Q: What does HISS give for a C vacancy near the interface of SiO2 on the polar faces of 4H-SiC (model 3) (0.7 Å into the 4H-SiC from interface 2, the C face, (000-1), of 4H-SiC against SiO2, at a site bonded to 4 Si) (remark: one site in one model; a metastable level in HSE06; the defect moves or rebonds away from this site; not converged with the cell's size; the same calculation in HSE06 missed its lab check)?
A: The +2/+1 trap level above the valence band edge of 4H-SiC is 3.17 eV.